r²SCAN predicts that an O atom (bonded to 2 Ga and 2 Zn; 2.61 Å from the defect) at interstitial H (charge +1; as a hydroxyl; nearest metals Ga at 2.3 Å, In at 2.5 Å, Ga at 2.5 Å, Zn at 2.6 Å and Ga at 2.7 Å) in a-InGaZnO4 obtained at a quenching rate of 270 K ps⁻¹ (remark: not checked against measurements; a learned potential made the glass; without the cell's charged background, about 0.2 eV higher per unit of positive charge; with the core hole its sign may differ) has an initial-state ΔBE(O 1s) vs. the O mean in the defect-free film of 0.95 eV and a defect-induced initial-state shift in the O 1s binding energy of the same atom of 0.14 eV.